DFT results

[PBEsol] Nb₃SnC (space group Cmcm), (100) in-plane biaxial strain of +3%, no out-of-plane cell relaxation (remark: doubtful): density of states within about 0.2 eV of the Fermi level = 0.718 states/eV per atom, energy relative to the unstrained cell = 31.82 meV/atom
[PBEsol] CV2 (space group P-3m1), +1.2% uniaxial strain along [0001]: density of states within about 0.2 eV of the Fermi level = 0.515 states/eV per atom, mean Fermi velocity = 2.123 10⁵ m/s, energy relative to the unstrained cell = 1.977 meV/atom, uniaxial stress, positive in tension = 5.051 GPa
[LDA] HfTiRhAg₃ (space group P4mm): density of states within about 0.2 eV of the Fermi level = 0.669 states/eV per atom, spin polarisation near the Fermi level = 18.78 %, largest spin moment on one atom = 0.304 μB
[HSE12s] B27 titanium monosilicide, [001], [010] shear strain component = +6.75%: density of states within about 0.2 eV of the Fermi level = 0.216 states/eV per atom
[BEEF-vdW] RuPt (space group Pmma): density of states within about 0.2 eV of the Fermi level = 1.716 states/eV per atom, mean Fermi velocity = 2.753 10⁵ m/s
[HSE06] NiAs-type NbS (space group P63/mmc), +3% uniaxial strain along [1-100], other dimensions held: density of states within about 0.2 eV of the Fermi level = 0.541 states/eV per atom, mean Fermi velocity = 6.592 10⁵ m/s, energy relative to the unstrained cell = 11.29 meV/atom, uniaxial stress, positive in tension = 7.979 GPa
[r²SCAN] Mg₄AuCu₂Al (space group C2/m), [100], [010] shear strain component = +0.75%: density of states within about 0.2 eV of the Fermi level = 0.265 states/eV per atom
[r²SCAN] Rb₃OsO₄ (space group I4/mmm) (remark: doubtful: the average over energy may be far from the value at the Fermi level itself, and can even change the other way): density of states within about 0.2 eV of the Fermi level = 0.666 states/eV per atom